Computed values

Compound; Space group; System; Functional; Remark; Result
RuIr5; No. 65; (100)-oriented surface, d_slab = 3.8 Å; HSE; -; theoretical energy band gap 0.0 eV
MgZrSb; No. 139; -; GGA-PBEsol; -; "elastic constant C33 152.3 GPa; elastic constant C44 28.22 GPa; isotropic Poisson ratio (VRH) 0.297; v_L (polycrystal) 4.547 km s⁻¹; isotropic aggregate V_S 2.444 km s⁻¹; Debye temperature from elastic wave velocities 286.3 K"
Pt2AgSe4; No. 141; P-for-Se substitution, 1 in every 16 substituted; SOGGA; -; density of electronic states g(E) within roughly 0.4 eV on either side of the Fermi level 0.404 states/eV per atom
Pt5Al; No. 12; -; SevenNet-l3i5 (machine-learned potential); -; bulk modulus B_0 233 GPa
Mg2AgInS4; No. 8; (010)-oriented surface, d_slab = 8.1 Å; AM05; -; electron affinity 3.9 eV
Ti2W3C2N3; P3m1; O substituting for C (next to 6 W), 1 in 8; r2SCAN+rVV10; -; "density of electronic states g(E) within roughly 0.4 eV on either side of the Fermi level 0.399 states/eV per atom; spin polarisation in the vicinity of the Fermi level -7.56 %; net spin magnetic moment per cell 4.759 Bohr magnetons; max. atomic spin moment m_s 0.421 Bohr magnetons"
ZrTaN3; No. 62; (100)-oriented surface, d_slab = 11.4 Å; PET-MAD-S 1.6 (machine-learned potential); -; specific surface energy 1.3 J m-2
Pt3NiO8; -; neutral O monovacancy (next to 1 Ni and 2 Pt) in a sheet, 36 atoms per supercell; GGA-PBEsol; -; "z_max − z_min of the atomic positions 2.020 Å; average outward breathing displacement of the defect's nearest neighbours -0.046 Å; maximum host-atom displacement Δr_max 0.099 Å"
Bi2Pd; Fm-3m; Sb substituting for Bi, 1 in 16; GGA-PBEsol; -; substitution energy E_sub 0.0 eV
SrBe2PAs; No. 107; (100)-oriented surface, d_slab = 5.6 Å; TASK; doubtful: the cells may differ in a second way, such as a distortion that only some of them made, so their differences needn't come from the stated change; ionisation energy 3.7 eV
NiAu4Zn3; No. 123; neutral Au monovacancy (next to 6 Au, 4 Ni and 4 Zn), 32 atoms per supercell; WC; -; density of electronic states g(E) within roughly 0.4 eV on either side of the Fermi level 0.478 states/eV per atom
Mg2LaPt2; P2/m; In substituting for Mg, 1 in 12; GGA-PBEsol; -; substitution energy E_sub 0.1 eV
Hf3SnSe6Te2; -; isolated sheet; GGA-PBEsol; doubtful; work function φ 5.3 eV
VPd12; No. 204; -; r2SCAN+SOC; -; density of electronic states g(E) within roughly 0.4 eV on either side of the Fermi level 1.180 states/eV per atom
Cs2ZnSi; No. 63; (010)-oriented surface, d_slab = 19.4 Å; r²SCAN; -; work function φ 2.0 eV
MgSO4; No. 82; (100)-oriented surface, d_slab = 10.4 Å; LDA; doubtful: it includes the strain energy of another functional's geometry; specific surface energy 0.5 J m-2